{"compound": "gas-phase ligand exchange via proton transfer Ga(CH3)3 + (CH3)3CNH2 → Ga((CH3)3CNH)(CH3)2 + CH4", "method": "ωB97X-D3(BJ)", "distance between the Ga and C atoms of the reacting bond in the first reactant [Å]": 1.97, "Ga–C Mayer bond order in the first reactant (reacting bond)": 1.03, "net charge on the Ga atom in reactant 1 by Hirshfeld partitioning [e]": 0.52, "H–N interatomic distance for the bond undergoing reaction in the second reactant [Å]": 1.02, "Mayer bond order of the reacting H-N bond in the second reactant": 0.99}